Calculated properties

Formula; Symmetry; System; Functional; Atomic volume [Å³ per atom]
Hf2Ir3Ni3; Pmmm; +0.75% biaxial strain in the (010) plane; DFT-r2SCAN; 14.2
TiSn3SSe7; P3m1; -; rVV10; 25.6